Calculated properties

Compound & Case & Method & Remark & net Mo growth per cycle at 100 °C [atoms/nm²] & net Mo growth per cycle at 200 °C [atoms/nm²] & net Mo growth per cycle at 300 °C [atoms/nm²] \\
\hline
thermal ALD of Mo on Mo(321) using Cp2MoH2 followed by HCOOH & doses: 10 Pa for 2 s then 100 Pa for 10 s, with 5 s purges & a mean-field microkinetic model on rev-vdW-DF2 (worse than guessing on published processes) & this model missed its lab check; every site acts as a step edge in the model; the precursor already loosens a ligand as it lands; the model has no sink for the precursor's carbon, so any that stays limits growth; saturation is unsure, as dense layers rebuild the surface; no growth of Mo, with solid C favoured; that may be false, as this functional puts deposition too far uphill & 0.00 & 0.00 & 0.00 \\